4H-SiC (P63mc), vanadium (V, which isn't a vacancy) on Si's site next to a vacancy of Si, in its lowest form at each charge | HSE06 (remark: the spin is unsure; not checked against measurements) | P_min (q = -3, E_F at VBM), lowest principal value of the elastic dipole tensor P_ij (P > 0 for expansion): 6.7 eV | P_2 (principal elastic dipole components ordered P_1 ≤ P_2 ≤ P_3, positive = expansive), q = -3, E_F = E_VBM: 10.7 eV | elastic dipole tensor, max. principal value (q = -3, E_F at VBM, > 0 for expansion): 13.7 eV
wurtzite AlN (P63mc), Ge on Al's site next to Si on Al's site, charge 0, atom: Si with 4 N at 1.70 to 1.80 Å, part of the defect | HSE06 ΔSCF on r²SCAN geometries (remark: such values missed their lab check; the frozen core may make Si's shifts 10 to 20% too large) | Si 2p binding energy minus that of silicon substituting for aluminum in charge state +1: -0.84 eV
baddeleyite-type hafnium(IV) oxide, tungsten–barium defect pair (W_Hf–Ba_Hf), charge +1, spin 1/2, about C1 symmetry, nucleus: Hf with 8 O at 2.02 to 2.88 Å, 2.17 Å from the atom with the most spin | HSE06 (remark: a lower, rearranged state exists; the isotropic part lacks core polarization) | isotropic hyperfine coupling constant of ¹⁷⁷Hf: -9.98 MHz | axial part (A∥ − A_iso)/2 of the ¹⁷⁷Hf hyperfine tensor: -0.58 MHz
bcc wolfram, vacancy–manganese defect pair (Vac_W–Mn_W), in the lowest form on its migration path | PBEsol | local magnetic moment on the solute atom: 1.4 μB | change in total magnetic moment due to the defect: 1.2 μB
initially clean GaAs(110) after adsorption of 13.3 F atoms per nm², 1.35 nm² cell | r²SCAN+rVV10 (remark: a rebuilt layer, which a real surface needn't reach; from a provisional projection) | pre-modification mean ICOHP of the back bonds to As that survive, at surface Ga that becomes bonded to 1 added F: -4.90 eV | ICOHP_avg,after of retained Ga–As back bonds for surface Ga coordinated by 1 added F: -5.11 eV
a-InGaZnO (In:Ga:Zn = 10:1:1), In atom (neighbours O at 2.11, 2.17, 2.21 and 2.43 Å; H at 1.74 Å; nearest metal Ga at 3.09 Å; 1.74 Å from the defect) at an O vacancy with one H 2.5 Å away (charge -1; as H on metal; the missing O was bonded to 3 In and 1 Ga; the metals nearest to the vacant site are Ga at 1.6 Å, In at 2.1 Å, In at 2.2 Å, In at 2.4 Å and In at 3.6 Å) | r2SCAN (remark: not checked against measurements; a learned potential made the glass; the structure isn't a minimum in HSE06; metals trap two of the electrons, and in HSE06 such forms are almost never as stable as charge +1; without the cell's charged background, about 0.2 eV higher per unit of positive charge; with the core hole its sign may differ) | initial-state In 1s core-level binding energy shift relative to the In average in the defect-free film: 0.45 eV | In 1s binding energy shift without final-state effects, relative to the same atom in the absence of the defect: -0.38 eV
Si-site P complexed with H in the vicinity of the Si(001)–Al2O3 interface, 3.2 Å into the Si from interface 1, the upper (001) face of Si against Al2O3 | HISS (remark: one site in one model; includes a wider rearrangement of the stack; not checked against measurements) | energy required to remove the H atom to a free neutral atom at fixed defect charge +1: 0.92 eV
fourth transition state in the aqueous cleavage of the Si-O bond of SiF3-OSiH3 (a cluster model of SiO2) by OH⁻, 6 further explicit waters, etchant at 1 mol/L, associative path; at this point: H transfer | ωB97M-V/SMD//B3LYP-D4 | Si-O Wiberg bond order (bond to the leaving group): 0.42 | IAO partial charge of the central Si: 1.92 e | IAO atomic charge on the departing O atom: -0.91 e
α-aluminum(III) oxide (R-3c, #167), yttrium–carbon defect pair (Y_Al–C_O), charge +1, spin 1/2, about C1 symmetry, nucleus: Al with 5 O at 1.84 to 1.99 Å and 1 C at 1.98 Å, 1.98 Å from the atom with the most spin | PBEsol on HSE06 geometries (remark: a lower, rearranged state exists) | quadrupole coupling constant C_Q(²⁷Al): -10.2 MHz | local spin population from Voronoi analysis: 0.002 electrons
cubic zinc monoselenide, palladium in an interstitial position | r²SCAN with HSE06 band edges (remark: a lower state may be missing; less sure for a partly filled d or f shell; the host's gap may be too narrow) | ε(0/+) − E_v: 0.80 eV | E_c − ε(0/+): 1.62 eV
In-Ga-O in the amorphous phase (In:Ga at. ratio 1:2), O atom (bonded to 1 In and 2 Ga; 3.89 Å from the defect) at interstitial H (charge +1; as a hydroxyl; nearest metals Ga at 2.6 Å, Ga at 2.6 Å, Ga at 2.7 Å, Ga at 3.1 Å and In at 3.3 Å) | r2SCAN (remark: such values missed their lab check; a learned potential made the glass; includes a lasting rearrangement of the glass) | ¹⁷O QCC (C_Q): 5.17 MHz | quadrupolar asymmetry: 0.42
bare (010) surface of NiSi (space group Pnma, b < a and b < c), surface Ni atom (bonded to 5 Si, and to 2 C of the adsorbate; 0.1 Å above the adsorbate-free surface's top heavy atom) beside reacted Pt(MeCp)Me3 (split into C2H6Pt (on Ni and Si), C6H7 (on Ni and Si) and CH3 (on Si)), coverage 0.89 per nm² | PBEsol ΔSCF on r²SCAN+rVV10 geometries (remark: its lab check passed, but had no case like this; the thin slab distorts; the surface is metastable, as it has a lower form; its calibration, in a metal, may not carry over; other products may be lower) | Ni 2p3/2 BE (vs. E_F, one-point calibration to experiment): 852.83 eV
3R-moly disulfide (R3m, #160), gadolinium on the molybdenum site | HSE06 (remark: the carriers may be the host's own; not checked against measurements; 4f levels left out) | ε(2−/−) − E_v: 0.63 eV | E_c − ε(2−/−): 0.67 eV
aqueous cleavage of the Zn-O bond of Zn(OH)(H2O)2-OGa(OH)2(H2O) (a cluster model of an oxide of In, Ga, Zn or Sn, such as IGZO or ITO) by H2O2 (keeping its O-O bond), 3 further explicit waters, etchant at 1 mol/L, a path on which the metal first binds the new group | ωB97M-V/C-PCM//B3LYP-D4 (remark: this method missed its lab check; the change with temperature is unreliable; the metal has fewer neighbors than in many solids, so may react far more easily than its film; the metal may hold too few waters; ωB97M-V's barriers on metals are below measured ones; forms with a further bridge, which can be much lower, were left out) | log10 of the Eyring rate constant per bond (s⁻¹) at 80 °C and 1 M etchant: 7.4
SiH3Cl adsorbed on Si-terminated tetragonal MoSi2(112) precovered with 8.1 Cl per nm², 1.24 nm² cell | rev-vdW-DF2 (remark: the surface itself rearranges; the layer has a lower arrangement that the search missed; may include a further rebuilding of the surface) | Bader net charge Q_ads: 0.01 e | ΔWF on adsorption: 0.08 eV | highest-frequency harmonic mode of the adsorbate: 2202 1/cm
Pt(111)/w-Al0.67Sc0.33N(0001)/Pt(111) capacitor in short circuit, 8 cation planes thick, ordered alloy with zigzag chains of the rarer cation, fcc Pt strained to fit the film, abrupt single-domain model, polarized from bottom to top, with one added H atom in the bottom electrode, one per 55 Å², neutral cell | r²SCAN+rVV10 (remark: not checked against measurements) | incorporation energy of the added H relative to H2 at 0 K, uncorrected: 0.26 eV | Bader electron transfer ΔN (defect → bottom-electrode atoms): -0.04 | net electrons gained by the top electrode's host atoms from the defect (QTAIM): -0.01 | Bader charge of the added H: -0.07 e | depth of the added H past the electrode's first metal plane: 1.57 Å
gaseous CrO2(OiPr)2, name: diisopropoxodioxochromium | B2GP-PLYP-D3(BJ)//ωB97X-D3(BJ) (remark: not checked against measurements; the double hybrid and the other functionals disagree; spin-contaminated) | IE_v: 13.16 eV | adiabatic electron affinity: 1.15 eV | vertical detachment energy of the anion: 1.51 eV
InGaZnO4 in a low-density amorphous state at 5.24 g/cm³, O atom (bonded to 2 In, 1 Ga and 1 Zn; 3.46 Å from the defect) at an O vacancy holding one H (charge -1; as H on metal; the missing O was bonded to 1 In, 1 Ga and 1 Zn; nearest metals Ga at 1.5 Å, Zn at 1.7 Å, In at 2.3 Å, Zn at 3.0 Å and Zn at 3.3 Å) | r2SCAN (remark: not checked against measurements; a learned potential made the glass; it may ionize in a larger cell; metals trap two of the electrons, and in HSE06 such forms are almost never as stable as charge +1; without the cell's charged background, about 0.2 eV higher per unit of positive charge; with the core hole its sign may differ) | initial-state O 1s core-level binding energy shift relative to the O average in the defect-free film: -0.02 eV | O 1s binding energy shift without final-state effects, relative to the same atom in the absence of the defect: -0.07 eV
WF6 adsorbed on fluorinated wurtzite ZnO(0001), with 5.6 bridging F per nm², coverage 0.92 per nm², intact | r²SCAN+rVV10 (remark: not checked against measurements; the slab has an unscreened polarization field; at best metastable, as a reacted form is lower in r2SCAN+rVV10; a bond of the surface opens) | adsorption energy (negative if bound): -1.15 eV
zinc-blende indium monophosphide (F-43m, #216), vacancy–nitrogen defect pair (Vac_In–N_P), charge -2, spin 1/2, about Cs symmetry, nucleus: In with 4 P at 2.53 to 2.60 Å, 6.37 Å from the atom with the most spin, mean of 2 alike | PBEsol on HSE06 geometries (remark: the isotropic part lacks core polarization) | isotropic part of the ¹¹⁵In hyperfine interaction: 35.7 MHz | b(¹¹⁵In) (A∥ = a + 2b): 5.17 MHz
CH3NC(CH2)N* → CH3NC(CH)N* + H* on Al/Cu-terminated θ-CuAl2(101) | RPBE//rev-vdW-DF2 | reaction barrier measured from the adsorbed reactant: 1.07 eV
Nb2N (niobium subnitride) (P-31m, #162), vacancy-assisted cadmium migration, on Nb's site, paired with a vacancy of Nb | RPBE on r²SCAN geometries (remark: not checked against measurements) | solute–vacancy binding enthalpy at 0 K (positive when the pair is bound): 0.36 eV
HCOOH adsorbed on Ir(211) precovered with 1.6 hfac per nm², 1.82 nm² cell, hfac: hexafluoroacetylacetonate | r²SCAN+rVV10//rev-vdW-DF2 (remark: the same calculation in rev-vdW-DF2 missed its lab check on clean surfaces) | adsorption energy E_ads (negative = bound): -1.71 eV
a single Ti adatom on Cu(110) under 3% of biaxial tension | r²SCAN+rVV10 (remark: the adatom is metastable, as it's lower once it enters or rearranges the surface) | d_min(adatom–Cu) at the lowest-energy adsorption site: 2.46 Å | height above the topmost atom of the clean surface at the most stable adsorption site: 1.27 Å | Bader charge at the lowest-energy site: 1.05 e | abs(μ_spin) on the adatom (Hirshfeld, lowest site): 1.67 μB
HfSiO4 (I41/amd), B on Si's site next to Y on Hf's site, in its lowest form at each charge | DD-r²SCAN (remark: the supercell may bias an open shell's anisotropy; not checked against measurements) | change in formation energy per unit tensile biaxial strain in the (001) plane for charge state -1 with the Fermi level at the valence band maximum: -54 meV/% | dE_f/dε for uniaxial stress ∥ [100] (ε > 0 in tension, q = -1, E_F = E_VBM, min. over orientations): -31 meV/% | max. dE_f/dε over orientations (uniaxial stress ∥ [100], tensile ε > 0, q = -1, E_F = E_VBM): -20 meV/%
amorphous Si2N2O with 1.7 NH2, 3.4 OH and 3.4 NH per nm², reaction NH2* + MeOH → OMe* + NH3 (surface group's replacement), 1.18 nm² cell | rev-vdW-DF2//r²SCAN+rVV10 (remark: not checked against measurements; its edge-sharing tetrahedra may be unusually reactive; one patch of a glass that a learned potential made) | reaction energy after byproduct desorption, relative to the separated reactants: -0.35 eV | pre-desorption reaction energy E_rxn (vs. separated reactants): -0.66 eV | energy of desorption of the volatile reaction product: 0.31 eV
interstitial hydrogen in amorphous indium silicon oxide (In:Si = 14:1), mean over samples, Fermi level at the conduction band minimum, against ½H2 | HSE06 (relaxed in HSE06) (remark: a learned potential made the glass; the activation energy is too high, to judge by measurements on In-Ga-Zn oxides) | sum of the lowest formation energy and the long-range migration barrier, charge +1: -0.21 eV
α-quartz SiO2 (P3221), N on O's site next to Zr on Si's site, charge +2, spin 1/2, about C1 symmetry, nucleus: Si with 3 O at 1.58 to 1.69 Å and 1 N at 1.79 Å, 1.79 Å from the atom with the most spin | HSE06 (remark: the isotropic part lacks core polarization) | isotropic hyperfine constant a(²⁹Si): 14.7 MHz | b(²⁹Si) (A∥ = a + 2b): -1.63 MHz
cyclo[C(O)CHCH2CHCHCHCHCH]* → cyclo[CCHCH2CHCHCHCHCH]* + O* on Rh(100) | RPBE//rev-vdW-DF2 (remark: not checked against measurements) | ΔE of reaction with adsorbates at infinite separation: 0.52 eV
β-Si3N4(0001) carrying 6.0 NH2 and 6.0 NH per nm² and 5.3 nm⁻² of added HCl, one impact of a neutral 25 eV Ar atom, incident along the normal, on a line that passes 1.56 Å from Cl 2.5 Å above the top and 0.60 Å from H 0.7 Å above the top, slab at 0 K, at the moment of the greatest force on the projectile | r2SCAN (remark: not checked against measurements; one trajectory, not a mean) | potential energy with respect to the substrate at rest and the projectile at infinite separation: 11.92 eV
ordered Hf0.5Zr0.5O2 (Pc, #7), titanium–fluorine defect pair (Ti_Hf–F_O), polar orthorhombic phase, Hf and Zr in alternate (001) planes, charge +2, spin 1/2, on the O site with 1 Hf and 2 Zr at a mean 2.11 Å, about C1 symmetry, nucleus: O with 2 Hf at 2.02 to 2.20 Å and 1 Zr at 2.15 Å, 4.99 Å from the atom with the most spin | PBEsol on HSE06 geometries | a_iso(¹⁷O): -2.44 MHz | axial component of the ¹⁷O hyperfine tensor, (A∥ − A_iso)/2: -4.73 MHz | C_Q(¹⁷O): 1.44 MHz | local spin population from Voronoi analysis: 0.029 electrons
Ge3N4 (trigermanium tetranitride) (P6_3/m, #176), β-Si3N4-type structure, in tension along [2-1-10], other stresses relaxed | r2SCAN | Young's modulus E in the linear elastic regime: 212 GPa